DFT results

Q: What does DFT (r2SCAN) give for W2CO in Cc (pressurized to 2 GPa)?
A: The volume is 10.5 Å³/atom.